First-principles data

According to r²SCAN+rVV10, the band of the Hf-O stretch of OH bonded to Hf (one mode per cell) at the reacting site before the step Hf-O-H* + SiH3(NiPr2) → Hf-O-SiH3* + HNiPr2 (earlier: HfCl4 binds at O-H and loses Cl as HCl, then H2O replaces the grafted group's Cl with OH, releasing HCl (three times)) on α-cristobalite SiO2(101) with 4.9 single silanols per nm² (1.6 nm² cell) (remark: less sure, as it couples to atoms that were held) has a relative weight of the specified vibration in the band of 72 %.

According to r²SCAN+rVV10, the band of the rock of SiH3 bonded to Si (2 modes per cell) at the reacting site after the step Si2H6(g) → Si2H5* + H* (at neighbouring atoms of two dimers in one row (bare Si and bare Ge)) on pristine Si(001)(2×1) (cell covering 2.4 square nanometres) (remark: the product may have lower forms) has a relative weight of the specified vibration in the band of 60 %.

At the r²SCAN+rVV10 level, the band of the antisymmetric Hf-O stretch of OH bonded to two Hf (mixed with the skeletal bend at Hf bonded to N and six O; 4 modes per cell) on aminated monoclinic HfO2(001), with 3.8 bridging NH2 and 3.8 bridging OH per nm² (cell covering 1.1 square nanometres) (remark: less sure, as it couples to atoms that were held) shows a relative weight of the specified vibration in the band of 50 %.

According to r²SCAN+rVV10, the band of the rock of NH2 bonded to Si (mixed with the rock of CH3 bonded to Si; one mode per cell) at the reacting site after the step N-H* + SiMe3Cl → N-SiMe3* + HCl on (0001) surface of β-Si3N4 bearing 6.0 NH2 and 6.0 NH per square nanometer (cell covering 1.5 square nanometres) (remark: the product may have lower forms) has a relative weight of the specified vibration in the band of 47 %.